## interstitial O in a non-crystalline In-Ga-Zn mixed oxide (In:Ga:Zn = 10:1:1 by moles of metal), at a site where it rests at charge 0 as a peroxide ion, with O bonded to Zn at 2.10 Å, In at 2.28 Å, and O bonded to In at 2.18 Å, In at 2.19 Å, In at 2.37 Å, Fermi level at the conduction band minimum, against ½O2
HISS results
remark: a learned potential made the glass; not checked against measurements, and a related check on crystals missed; one site in one model
E_form, charge state 0: 0.99 eV

## extra La atom in organosilicate glass (SiCOH) with one methyl group to each Si, charge +1, mean over cells
DD-PBE0 on r2SCAN geometries results
remark: not checked against measurements; the glass is a bond-switching model; charge or spin leaves the guest in some cells; a saddle is unconfirmed; a lower path may be missing
migration barrier over 10 Å from the lowest-energy site: 4.10 eV